Simulation summary

According to LAK + Landauer transport, the Σ61 (954)[-111] symmetric tilt grain boundary in fcc Al (remark: the same calculation in r2SCAN missed its lab check) has an area-specific resistance of 0.357 fΩ m², an average reflection probability R of 33.1 % and a Landauer G/A of 0.9272 ×10¹⁵ S/m².
According to PBEsol + Landauer transport, the asymmetric 33.6° grain boundary (-2 -13 5)/(-3 -3 2) (Σ33) in fcc Ag (remark: the same calculation in r2SCAN missed its lab check) has an area-specific resistance of 0.210 fΩ m², a mean electron reflection probability for incidence from the ($\bar{2}$ $\bar{1}$3 5) grain of 15.9 %, a mean electron reflection probability for incidence from the ($\bar{3}$ $\bar{3}$ 2) grain of 15.0 % and a Landauer G/A of 0.7380 ×10¹⁵ S/m².
At the LAK + Landauer transport level, the 91° asymmetrical (9 $\bar{1}$ 2)//(0 1 $\bar{5}$) boundary in C11b-structured MoSi$_{2}$ (remark: the same calculation in r2SCAN missed its lab check on pure metals' clean boundaries; sensitive to the cell, as the crystal has few channels) shows an area-specific resistance of 25.3 fΩ m², a mean electron reflection probability for incidence from the (9 $\bar{1}$ 2) grain of 71.5 %, a mean electron reflection probability for incidence from the (0 1 $\bar{5}$) grain of 75.3 % and a Landauer G/A of 0.02906 ×10¹⁵ S/m².
According to r2SCAN + Landauer transport, the Ta-terminated rock-salt TaN(111) / C11b MoSi2(110) junction (listed from the bottom up, matched at 7:3 surface cells, strained by up to 2.6%, each crystal's close-packed rows turned from the last one's by 19°) (remark: this method missed its lab check on sharp joins of pure metals; an idealized interface; may not be converged; sensitive to the cell, as the crystal has few channels) has an area-specific resistance of 8.84 fΩ m², a mean electron reflection coefficient for incidence from the bottom TaN layer of 95.5 %, a mean backscattering probability for electrons from the upper MoSi$_{2}$ of 36.3 % and a Landauer G/A of 0.07452 ×10¹⁵ S/m².